## Mg2AlTaO6 in R3, no. 146
HSE06 results
E_form: -2.99 eV per atom

## C12H8AgN5O3 in C2, no. 5
r²SCAN results
remark: doubtful: it includes the strain energy of another functional's geometry
E_form: -0.01 eV per atom

## TiNbMoCo in Imm2, no. 44
RPA@PBEsol results
remark: doubtful: it includes the strain energy of another functional's geometry
E_form: -0.04 eV per atom

## Ti2NbN3 in Immm
PBEsol results
E_form: -1.72 eV per atom